Simulation summary

- TiRh₂Al [I4/mmm, no. 139]: HSE06 (remark: doubtful: it includes the strain energy of another functional's geometry) E_form -1.26 eV per atom
- Sr4ZnCdGe4O2S12 [P-4]: LDA (remark: doubtful: it includes the strain energy of another functional's geometry) E_form -1.36 eV per atom